DFT results

When TiAgCuFr2S4 (space group No. 21) (-1% uniaxial strain along [010]) is calculated with DFT (PBEsol), the lowest Γ-point phonon frequency excluding acoustic modes (imaginary reported as negative) is 24.63 cm⁻¹, the average electronic part of the relative permittivity is 5.664 and the directionally averaged long-wavelength refractive index is 2.380.
When alpha-cristobalite GeO2 (space group P41212) is calculated with DFT (r2SCAN), the a-axis length is 4.983 angstrom, the c-axis length is 7.114 angstrom, the density is 3.935 g/cm3 and the ⟨dNN⟩ is 1.744 angstrom. In the lab, GeO2 (P41212) shows a = 4.99, c = 7.06 Å (α-cristobalite type). In the lab, GeO2 (phase not stated) shows a density of 4.28 g/cm³.